Simulation summary

## YRuIrP2 (space group I-4m2)
r²SCAN results
E_form: -1.07 eV/atom

## HfWAl6 (space group P4/mmm)
r²SCAN results
E_form: -0.30 eV/atom

## trigonal TlAgTeCl6 (space group P312)
r²SCAN+rVV10 results
E_form: -0.84 eV/atom

## cubic Rh3Pt (space group Pm-3m)
r²SCAN results
E_form: -0.02 eV/atom

## Fr2PoSe2 (space group Cmc21)
r²SCAN+rVV10 results
E_form: -0.90 eV/atom

## tetragonal Ti3RhIr2 (space group P4/mmm)
r²SCAN results
E_form: -0.89 eV/atom

## orthorhombic V2O3F (space group Amm2)
r²SCAN+U results
E_form: -2.67 eV/atom

## orthorhombic Ca2Mn7P4 (space group Pmn21)
r²SCAN results
E_form: -0.67 eV/atom